Simulation summary

compound & space group & functional & result \\
\hline
NiO₃Pd & R3̄ & r2SCAN+U & field gradient Vzz (Ni) 0.196 ×10²¹ V/m²; field gradient's asymmetry (Ni) 0.00; quadrupole coupling size (Ni) 0.768 MHz; highest NQR line (Ni) 0.384 MHz; field gradient Vzz (O) -11.2 ×10²¹ V/m²; field gradient's asymmetry (O) 0.18 \\
Nd₄O₄Se₃ & Amm2 & r²SCAN & elastic constant (C44) 48.5 GPa; elastic constant (C55) 8.8 GPa; elastic constant (C66) 51.7 GPa \\